DFT results

According to rev-vdW-DF2 on r2SCAN+rVV10 geometries, one He atom in Na2Si2O5 (amorphous) (at one cell's bottleneck, in a ring of 1 Na, 5 Si and 6 O atoms, centred 1.51 Å from the nearest atom of the undisturbed glass, closest contact He to Na 2.01 Å) (remark: not checked against measurements; a learned potential made the glass; the top is approximate, as no saddle converged) has a permeation activation energy EP (maximum along the most favorable pathway through the glass, measured from the free gas) of 0.74 eV and a diffusion energy barrier ΔE_diff (top of the easiest pathway through the glass, with the lowest-energy site as zero) of 0.69 eV.
At the r2SCAN+rVV10 level, one Ne atom in Ga2O3 (amorphous) (at one cell's bottleneck, in a ring of 6 Ga and 6 O atoms, centred 0.73 Å from the nearest atom of the undisturbed glass, closest contact Ne to Ga 2.31 Å) (remark: not checked against measurements; a learned potential made the glass; bonds of the glass change; the barrier is only a lower bound for its path; one of the path's saddles is unconfirmed, so the barrier may be too low; a lower path may be missing) shows a permeation activation energy EP (maximum along the most favorable pathway through the glass, measured from the free gas) of 2.89 eV, a diffusion energy barrier ΔE_diff (top of the easiest pathway through the glass, with the lowest-energy site as zero) of 2.79 eV and a change in the permeation barrier due to zero-point motion of 0.03 eV.
According to PBE0-D3(BJ) on r2SCAN+rVV10 geometries, one He atom in Y2O3 (amorphous) (at one cell's bottleneck, in a ring of 3 Y and 3 O atoms, centred 1.68 Å from the nearest atom of the undisturbed glass, closest contact He to O 2.08 Å) (remark: not checked against measurements; a learned potential made the glass; bonds of the glass change) has a permeation activation energy EP (maximum along the most favorable pathway through the glass, measured from the free gas) of 1.39 eV and a diffusion energy barrier ΔE_diff (top of the easiest pathway through the glass, with the lowest-energy site as zero) of 1.25 eV.
At the r2SCAN+rVV10 level, one CO2 molecule in GeSe2 (amorphous) (at one cell's bottleneck, centred 2.62 Å from the nearest atom of the undisturbed glass, closest contact O to Se 2.85 Å) (remark: not checked against measurements; a learned potential made the glass; the top is approximate, as no saddle converged) shows a permeation activation energy EP (maximum along the most favorable pathway through the glass, measured from the free gas) of 0.17 eV, a diffusion energy barrier ΔE_diff (top of the easiest pathway through the glass, with the lowest-energy site as zero) of 0.55 eV and a change in the permeation barrier due to zero-point motion of 0.02 eV.